Calculated properties

Formula; Space group; System; Theory; Remark; Result
YRh2GeSi; I4mm; (001) surface, Ge-terminated, with 2 Rh beneath; r2SCAN; -; electron work function 4.54 eV
PbS3; P21/m; (001) surface, S-terminated, with S and S beneath, from the bulk band edges; r2SCAN+rVV10; -; electron affinity χ 4.64 eV
2H delafossite AgCoO2; -; (10-10) surface, AgO2-terminated, with 2 Co beneath, from the bulk band edges; HSE06; -; valence band maximum below the vacuum level 6.50 eV
GdRhIn2; Cmcm; (100) surface, GdRhIn2-terminated, with GdRhIn2 beneath; r2SCAN; -; specific surface energy 1.24 J/m^2
HfSiO4; I41/amd; B on Si's site next to B on Si's site; HSE06; "the host may rearrange around B_Si–B_Si(+1); a lower state of B_Si–B_Si(+1) may be missing"; binding energy Eb for EF at the VBM (positive means attraction) 1.12 eV
ordered Cd0.5Zn0.5Te; Cm; N substituting for Te, 2a site, fractional coordinates 0.68, 0, 0.53, growth limit where the defect forms most readily; r2SCAN+rVV10 with HSE06 band edges; -; "formation energy in the +1 charge state with the Fermi level at the valence band maximum 3.69 eV; formation energy in the 0 charge state with the Fermi level at the valence band maximum 2.99 eV; formation energy in the -1 charge state with the Fermi level at the valence band maximum 3.04 eV"
antiferrodistortive SrTiO3; -; missing O atom, 4a position with (x, y, z) = (0, 0, 0.25); DD-RSH-CAM; "further charges may be stable; By its imaginary polar vibration the perfect crystal would distort at 0 K, and these numbers are for the undistorted form"; "double donor level (2+/+) above Ev 4.31 eV; double donor level (2+/+) below Ec 0.00 eV; donor level (+/0) above Ev 4.31 eV; donor level (+/0) below Ec 0.00 eV"
InGaZnO4; P2/m; Al on Ga's site next to a vacancy of Zn, an ordered alloy; HSE06; Al_Ga–v_Zn can rearrange into a lower defect; total magnetisation (charge state -2) 0 μB
CaZrGeO5; P-1; (100) surface, GeO-terminated, with O beneath, from the bulk band edges; r2SCAN; -; electron affinity χ 4.39 eV
sphene (CaTiSiO5); C2/c; Nb substituting for Ti; r2SCAN with HSE06 band edges; further charges may be stable; "number of unpaired electrons (q = +1) 0.00; number of unpaired electrons (q = 0) 1"
rhombohedral Ni3C; -; neutral missing Ni atom, Ni-rich limit; r2SCAN; -; "unrelaxed formation energy E_f 1.60 eV; net magnetic moment change Δμ 0.0 μB"
Ba3Al2As4; Pnma; (001) surface, ending in Ba over As; r2SCAN+rVV10; -; scalar surface stress ½ Tr f (positive if tensile) 0.5 N/m
C; Fd-3m; C self-interstitial; r2SCAN; -; "donor level (+/0) above Ev 0.59 eV; acceptor level (0/-) above Ev 3.67 eV; double acceptor level (-/2-) above Ev 4.73 eV"
Ce3CI5; P-1; -; r2SCAN; -; net spin moment 0.00 μB per atom
DyMgIn; P-62m; (0001) surface, Dy3In-terminated, with Mg3In2 beneath; r2SCAN; -; electron work function 3.55 eV
monoclinic BaMo2TeO9; -; (100) surface, terminated by O (out of 3 O), with 2 O (out of 3 O) and Mo2O beneath; r2SCAN; -; specific surface energy 0.48 J/m^2